RPBE//r²SCAN+rVV10 run on (100) face of silicon in the 2×1 reconstruction, with each dimer passivated by one NH₂ and one H and NH₂ confined to one side of the row, etch step (*Si)2(*SiH)Si(NH2) + HCl(g) → (*Si)2(*SiH)SiCl + NH3(g) (HCl replacing NH2), 1.18 nm² cell (remark: not checked against measurements; a proton is already shared or passed in the adsorbed state) finished: reactant adsorption energy (negative if bound) = -0.34 eV
r²SCAN+rVV10 run on hydroxylated wurtzite ZnO(0001), with 5.6 bridging OH per nm², C atom (in C4H12InN2; bonded to 3 H and N; C-N 1.44 Å; one of 2 alike) of the adsorbed product of the step O-H* + In(NMe2)3 → O-In(NMe2)2* + HNMe2, coverage 0.92 per nm² (remark: the slab has an unscreened polarization field; the product may have lower forms) finished: shortest C-H bond distance = 1.09 Å, max. C-H bond distance = 1.11 Å, height above the topmost non-hydrogen atom of the adsorbate-free surface = 4.0 Å